First-principles data

Compound & Space group & Functional & Result \\
\hline
Cs$_{2}$Te$_{3}$ & Cmc2$_{1}$ & r²SCAN & powder d$_{eff}$ 539 pm/V; max. d$_{SHG}$ (all polarizations parallel) 906 pm/V; Miller's ratio 1.968 pm/V \\
SrZnB$_{2}$O$_{5}$ & C2 & r²SCAN & avg. on-site spring constant k of Sr 102 N/m; avg. on-site spring constant k of Zn 196 N/m; avg. on-site spring constant k of B 635 N/m; avg. on-site spring constant k of O 350 N/m \\